DFT results

Within HSE06 on r2SCAN geometries, an H atom (of a hydroxyl; nearest O at 0.984 and 1.71 Å; its O has Zn at 1.91 Å (which has 4 O), Zn at 1.96 Å (4 O)) at interstitial H (charge +1; as a hydroxyl; nearest metals Zn at 2.3 Å, Zn at 2.4 Å, Ga at 2.5 Å, Zn at 2.8 Å and Zn at 3.0 Å) in amorphous Ga-Zn-O with Ga:Zn = 1:2 (remark: such values missed their lab check, which had only other elements; a learned potential made the glass) is found to have a ²H quadrupole coupling constant C_Q of 0.231 MHz and a quadrupolar asymmetry parameter η<sub>Q</sub> of 0.14.